Simulation summary

## Ag₂I₈KLi₄Na (Cm)
DFT (PBEsol) results
mean nearest-neighbour (NN) distance of sodium for a coordination number of 4: 3.068 Å
mean nearest-neighbour (NN) distance of potassium for a coordination number of 4: 3.295 Å

## NaLiC2N2 (Pmc21)
DFT (PBEsol) results
mean nearest-neighbour (NN) distance of sodium for a coordination number of 4: 2.433 Å